Computed values

Sr5FeTi4O15 (space group C2/m, #12)
functional: r2SCAN+U
net magnetization: 0.00 μB per atom

LiPuAs2 (space group Pm)
functional: r²SCAN
free-carrier plasma frequency: 0.75 eV
rms band velocity at the Fermi level: 2.12 ×10⁵ m/s
λ × ρ0: 216 ×10⁻¹⁶ Ω m²
minimum plasma frequency: 0.27 eV
largest principal value of ωp: 1.15 eV
product of bulk resistivity and mean free path (ρ0λ) along the optimal axis: 98.3 ×10⁻¹⁶ Ω m²

Y6Zn2Ga (space group Immm, #71)
functional: r²SCAN
lightness in the CIE L*a*b* color space: 79
a* coordinate in CIELAB color space: 3
b*: 5
metric chroma C*ab: 6

CaSi (space group Pnma)
functional: r²SCAN
maximum ρλ over the transport axes: 59.6 ×10⁻¹⁶ Ω m²

La2Zn5Ga3 (space group Ibam)
functional: r²SCAN
gallium 4s occupation number per atom: 1.4
barycentre of the filled part of the Ga 4s band referenced to the Fermi energy: -6.41 eV
gallium 4p occupation number per atom: 2.9
barycentre of the filled part of the Ga 4p band referenced to the Fermi energy: -2.43 eV

Sc4Ni2RhIn (space group R-3m)
functional: r²SCAN
Sc 3d PDOS at EF (states/eV/Sc atom): 0.27
Ni 3d PDOS at EF (states/eV/Ni atom): 0.30
Rh 4d PDOS at EF (states/eV/Rh atom): 0.15
In 5s PDOS at EF (states/eV/In atom): 0.008
In 5p PDOS at EF (states/eV/In atom): 0.32

CsK2CeI6 (space group R3, #146)
functional: r2SCAN+U shifted to the HSE06 gap
direct absorption onset at α = 1 μm⁻¹: 5.03 eV
calculated absorption edge offset above Eg: 0.63 eV
direct absorption onset at α = 10 μm⁻¹: 5.97 eV
α_direct at λ = 589 nm: 0.00 per μm
theoretical maximum power conversion efficiency of a 0.5 μm thick solar cell from direct absorption: 0.0 %

Ra2La2MnW2O12 (space group R-3m, #166)
functional: r2SCAN+U
calculated band-gap energy: 1.78 eV